First-principles data

At the DFT-PBEsol level, the (010) surface of CuGe2P3 (Imm2) (11.3 Å film) shows a surface formation energy of 0.91 J/m².
According to PBE0@PBE, the (001) face of ordered Ge0.5Si0.5O2 (P-421m, #113) (d_slab = 5.6 Å) has a VBM depth below vacuum of 9.79 eV.
At the optPBE-vdW level, Ni_Fe in D019 Fe3Ga (P63/mmc, #194) (1/18 substitution) shows a density of states N(E) averaged over approximately E_F ± 0.4 eV of 0.792 states/eV per atom, a degree of spin polarisation around E_F of -25.82 %, a total spin magnetic moment of the cell of 37.81 μB and a maximum site-projected spin moment of 2.288 μB.
According to DFT-PBEsol, N_O in Ni3AuO (Pm-3m, #221) (1/7 substitution) has a substitutional energy of 0.19 eV.
According to DFT-r2SCAN, Pb8S3SeTe4 (R-3m, #166) has a lattice parameter along the a axis of 8.882 angstrom and a lattice constant c of 21.71 angstrom.
At the optB88-vdW level, the (101) face of LaY5Al4 (P4/mmm, #123) (d_slab = 10.5 Å) (remark: doubtful) shows a density of states N(E) averaged over approximately E_F ± 0.2 eV of 0.961 states/eV per atom.
According to OFR2, a film, in (10-10) orientation, of MoVC2 (t ≈ 10 Å, outermost C atoms replaced with Ge) has a vacuum work function of 5.03 eV.
According to DFT-HSE06, a (10-10) film of Sr2CaAg6 (about 7 Å thick ({11-20} on the underlying hexagonal axes), with Cu for the outermost Ag) has a calculated VBM–CBM gap of 0.00 eV.